Relaxed structures from a DFT study of AlBr3 adsorbed on Al-terminated D023-ZrAl3(110)

They can include metastable forms and reference structures, such as a clean host or a free molecule. Learned potentials proposed many of the starting structures, and made any amorphous part.

A slab (Al67Br3Zr18), relaxed in rev-vdW-DF2 with the first 48 atoms held:
88
Lattice="12.1265 0 0 -0.2084 12.1247 0 0 0 25" pbc="T T F"
Al 6.063 0 6
Al 0.993 1.01 6
Al 8.05 2.021 6
Al 2.979 3.031 6
Al 10.036 4.042 6
Al 4.966 5.052 6
Al -0.104 6.062 6
Al 6.952 7.073 6
Al 1.882 8.083 6
Al 8.938 9.094 6
Al 3.869 10.104 6
Al 10.925 11.114 6
Al 3.529 0.505 7.417
Zr 10.662 1.439 7.417
Zr 5.437 2.602 7.417
Al 0.444 3.537 7.417
Al 7.502 4.546 7.417
Zr 2.508 5.481 7.417
Zr 9.41 6.644 7.417
Al 4.416 7.579 7.417
Al 11.474 8.588 7.417
Zr 6.481 9.523 7.417
Zr 1.256 10.685 7.417
Al 8.389 11.62 7.417
Al 6.063 0 8.834
Al 0.993 1.01 8.834
Al 8.05 2.021 8.834
Al 2.979 3.031 8.834
Al 10.036 4.042 8.834
Al 4.966 5.052 8.834
Al -0.104 6.062 8.834
Al 6.952 7.073 8.834
Al 1.882 8.083 8.834
Al 8.938 9.094 8.834
Al 3.869 10.104 8.834
Al 10.925 11.114 8.834
Zr 3.451 0.581 10.25
Al 10.584 1.516 10.25
Al 5.515 2.525 10.25
Zr 0.522 3.46 10.25
Zr 7.423 4.623 10.25
Al 2.43 5.558 10.25
Al 9.488 6.567 10.25
Zr 4.495 7.502 10.25
Zr 11.396 8.665 10.25
Al 6.403 9.599 10.25
Al 1.334 10.608 10.25
Zr 8.467 11.543 10.25
Al 6.066 0.002 11.588
Al 8.047 2.016 11.585
Al 10.04 4.043 11.584
Al -0.104 6.073 11.6
Al 1.873 8.079 11.563
Al 3.871 10.099 11.589
Al 0.988 1.002 11.675
Al 2.967 3.019 11.702
Al 4.979 5.066 11.71
Al 6.956 7.073 11.692
Al 8.961 9.111 11.723
Al 10.907 11.093 11.724
Zr 10.639 1.445 13.039
Zr 9.428 6.63 13.046
Zr 6.481 9.544 13.04
Zr 1.271 10.661 13.046
Zr 5.439 2.61 13.065
Zr 2.496 5.488 13.079
Al 3.461 0.558 13.393
Al 0.502 3.464 13.36
Al 7.437 4.62 13.439
Al 4.516 7.506 13.354
Al 11.441 8.617 13.417
Al 8.453 11.559 13.416
Al 6.061 0.011 14.244
Al 8.04 2.025 14.24
Al 10.021 4.033 14.232
Al 1.931 8.1 14.202
Al 3.887 10.104 14.243
Al 11.982 6.049 14.339
Al 0.954 0.979 14.446
Al 6.978 7.102 14.477
Al 8.969 9.104 14.543
Al 10.913 11.091 14.545
Al 3.026 2.982 14.566
Al 4.986 5.059 14.602
Al 2.345 5.389 15.866
Br 2.306 3.034 16.988
Br 0.387 6.245 17.019
Br 4.39 5.949 17.102

A slab (Al67Br3Zr18), relaxed in rev-vdW-DF2 with the first 48 atoms held:
88
Lattice="12.1265 0 0 -0.2084 12.1247 0 0 0 25" pbc="T T F"
Al 6.063 0 6
Al 0.993 1.01 6
Al 8.05 2.021 6
Al 2.979 3.031 6
Al 10.036 4.042 6
Al 4.966 5.052 6
Al -0.104 6.062 6
Al 6.952 7.073 6
Al 1.882 8.083 6
Al 8.938 9.094 6
Al 3.869 10.104 6
Al 10.925 11.114 6
Al 3.529 0.505 7.417
Zr 10.662 1.439 7.417
Zr 5.437 2.602 7.417
Al 0.444 3.537 7.417
Al 7.502 4.546 7.417
Zr 2.508 5.481 7.417
Zr 9.41 6.644 7.417
Al 4.416 7.579 7.417
Al 11.474 8.588 7.417
Zr 6.481 9.523 7.417
Zr 1.256 10.685 7.417
Al 8.389 11.62 7.417
Al 6.063 0 8.834
Al 0.993 1.01 8.834
Al 8.05 2.021 8.834
Al 2.979 3.031 8.834
Al 10.036 4.042 8.834
Al 4.966 5.052 8.834
Al -0.104 6.062 8.834
Al 6.952 7.073 8.834
Al 1.882 8.083 8.834
Al 8.938 9.094 8.834
Al 3.869 10.104 8.834
Al 10.925 11.114 8.834
Zr 3.451 0.581 10.25
Al 10.584 1.516 10.25
Al 5.515 2.525 10.25
Zr 0.522 3.46 10.25
Zr 7.423 4.623 10.25
Al 2.43 5.558 10.25
Al 9.488 6.567 10.25
Zr 4.495 7.502 10.25
Zr 11.396 8.665 10.25
Al 6.403 9.599 10.25
Al 1.334 10.608 10.25
Zr 8.467 11.543 10.25
Al 6.058 0.003 11.59
Al 8.052 2.023 11.588
Al 10.032 4.039 11.585
Al -0.102 6.066 11.584
Al 1.893 8.084 11.6
Al 3.865 10.095 11.563
Al 1.007 1.024 11.711
Al 2.98 3.035 11.692
Al 4.983 5.075 11.723
Al 6.931 7.054 11.724
Al 8.931 9.088 11.676
Al 10.913 11.102 11.701
Zr 5.458 2.603 13.04
Zr 2.495 5.499 13.047
Zr 9.416 6.622 13.039
Zr 6.457 9.537 13.046
Zr 10.67 1.442 13.065
Zr 1.263 10.673 13.079
Al 3.454 0.603 13.355
Al 0.52 3.473 13.44
Al 7.439 4.609 13.417
Al 4.447 7.546 13.418
Al 11.401 8.644 13.361
Al 8.444 11.554 13.393
Al 6.063 0.018 14.243
Al 8.061 2.019 14.244
Al 10.04 4.032 14.239
Al 12.015 6.047 14.232
Al 3.884 10.154 14.202
Al 1.87 8.042 14.339
Al 8.909 9.055 14.446
Al 3.01 3.059 14.477
Al 4.976 5.084 14.543
Al 6.929 7.061 14.544
Al 0.999 1.03 14.602
Al 10.875 11.162 14.565
Al 1.168 10.521 15.863
Br 2.055 8.577 17.02
Br 10.939 10.44 16.985
Br 1.902 0.448 17.102

A slab (Al67Br3Zr18), relaxed in rev-vdW-DF2 with the first 48 atoms held:
88
Lattice="12.1265 0 0 -0.2084 12.1247 0 0 0 25" pbc="T T F"
Al 6.063 0 6
Al 0.993 1.01 6
Al 8.05 2.021 6
Al 2.979 3.031 6
Al 10.036 4.042 6
Al 4.966 5.052 6
Al -0.104 6.062 6
Al 6.952 7.073 6
Al 1.882 8.083 6
Al 8.938 9.094 6
Al 3.869 10.104 6
Al 10.925 11.114 6
Al 3.529 0.505 7.417
Zr 10.662 1.439 7.417
Zr 5.437 2.602 7.417
Al 0.444 3.537 7.417
Al 7.502 4.546 7.417
Zr 2.508 5.481 7.417
Zr 9.41 6.644 7.417
Al 4.416 7.579 7.417
Al 11.474 8.588 7.417
Zr 6.481 9.523 7.417
Zr 1.256 10.685 7.417
Al 8.389 11.62 7.417
Al 6.063 0 8.834
Al 0.993 1.01 8.834
Al 8.05 2.021 8.834
Al 2.979 3.031 8.834
Al 10.036 4.042 8.834
Al 4.966 5.052 8.834
Al -0.104 6.062 8.834
Al 6.952 7.073 8.834
Al 1.882 8.083 8.834
Al 8.938 9.094 8.834
Al 3.869 10.104 8.834
Al 10.925 11.114 8.834
Zr 3.451 0.581 10.25
Al 10.584 1.516 10.25
Al 5.515 2.525 10.25
Zr 0.522 3.46 10.25
Zr 7.423 4.623 10.25
Al 2.43 5.558 10.25
Al 9.488 6.567 10.25
Zr 4.495 7.502 10.25
Zr 11.396 8.665 10.25
Al 6.403 9.599 10.25
Al 1.334 10.608 10.25
Zr 8.467 11.543 10.25
Al 6.066 0.002 11.587
Al 8.047 2.017 11.585
Al 10.04 4.043 11.584
Al -0.103 6.072 11.601
Al 1.874 8.079 11.564
Al 3.871 10.099 11.589
Al 0.988 1.003 11.676
Al 2.966 3.019 11.702
Al 4.979 5.067 11.71
Al 6.956 7.073 11.691
Al 8.961 9.11 11.723
Al 10.907 11.093 11.724
Zr 10.639 1.445 13.039
Zr 9.428 6.63 13.046
Zr 6.482 9.544 13.04
Zr 1.272 10.661 13.046
Zr 5.438 2.611 13.065
Zr 2.496 5.487 13.079
Al 3.46 0.559 13.394
Al 0.503 3.463 13.359
Al 7.436 4.62 13.437
Al 4.516 7.506 13.355
Al 11.443 8.616 13.417
Al 8.453 11.56 13.417
Al 6.061 0.012 14.243
Al 8.039 2.025 14.239
Al 10.021 4.034 14.232
Al 1.933 8.099 14.203
Al 3.887 10.106 14.243
Al 11.982 6.048 14.341
Al 0.954 0.98 14.447
Al 6.979 7.101 14.475
Al 8.971 9.104 14.542
Al 10.914 11.091 14.544
Al 3.026 2.983 14.567
Al 4.987 5.059 14.606
Al 2.348 5.394 15.866
Br 2.314 3.042 16.989
Br 0.387 6.247 17.017
Br 4.391 5.962 17.102

A slab (Al67Br3Zr18), relaxed in rev-vdW-DF2 with the first 48 atoms held:
88
Lattice="12.1265 0 0 -0.2084 12.1247 0 0 0 25" pbc="T T F"
Al 6.063 0 6
Al 0.993 1.01 6
Al 8.05 2.021 6
Al 2.979 3.031 6
Al 10.036 4.042 6
Al 4.966 5.052 6
Al -0.104 6.062 6
Al 6.952 7.073 6
Al 1.882 8.083 6
Al 8.938 9.094 6
Al 3.869 10.104 6
Al 10.925 11.114 6
Al 3.529 0.505 7.417
Zr 10.662 1.439 7.417
Zr 5.437 2.602 7.417
Al 0.444 3.537 7.417
Al 7.502 4.546 7.417
Zr 2.508 5.481 7.417
Zr 9.41 6.644 7.417
Al 4.416 7.579 7.417
Al 11.474 8.588 7.417
Zr 6.481 9.523 7.417
Zr 1.256 10.685 7.417
Al 8.389 11.62 7.417
Al 6.063 0 8.834
Al 0.993 1.01 8.834
Al 8.05 2.021 8.834
Al 2.979 3.031 8.834
Al 10.036 4.042 8.834
Al 4.966 5.052 8.834
Al -0.104 6.062 8.834
Al 6.952 7.073 8.834
Al 1.882 8.083 8.834
Al 8.938 9.094 8.834
Al 3.869 10.104 8.834
Al 10.925 11.114 8.834
Zr 3.451 0.581 10.25
Al 10.584 1.516 10.25
Al 5.515 2.525 10.25
Zr 0.522 3.46 10.25
Zr 7.423 4.623 10.25
Al 2.43 5.558 10.25
Al 9.488 6.567 10.25
Zr 4.495 7.502 10.25
Zr 11.396 8.665 10.25
Al 6.403 9.599 10.25
Al 1.334 10.608 10.25
Zr 8.467 11.543 10.25
Al 6.054 0.002 11.573
Al 8.051 2.022 11.585
Al 10.033 4.038 11.583
Al -0.104 6.062 11.56
Al 1.882 8.084 11.596
Al 3.867 10.1 11.6
Al 1.009 1.017 11.708
Al 2.969 3.019 11.713
Al 4.979 5.071 11.722
Al 6.931 7.061 11.723
Al 8.94 9.099 11.706
Al 10.915 11.096 11.711
Zr 5.454 2.605 13.041
Zr 2.493 5.484 13.037
Zr 9.41 6.627 13.042
Zr 10.673 1.429 13.054
Zr 6.465 9.544 13.057
Zr 1.265 10.665 13.081
Al 3.492 0.564 13.339
Al 0.51 3.472 13.391
Al 7.431 4.617 13.429
Al 4.443 7.557 13.446
Al 11.402 8.641 13.391
Al 8.467 11.546 13.442
Al 6.096 0.029 14.217
Al 8.062 2.027 14.239
Al 10.031 4.022 14.234
Al 12.001 6.021 14.196
Al 1.853 8.006 14.328
Al 3.905 10.18 14.342
Al 1.004 1.037 14.506
Al 2.979 3.016 14.528
Al 4.958 5.075 14.541
Al 6.928 7.072 14.544
Al 8.929 9.076 14.51
Al 10.919 11.153 14.645
Al 1.35 10.39 15.873
Br 1.429 8.07 16.853
Br 3.422 11.012 16.974
Br 11.506 11.109 17.216
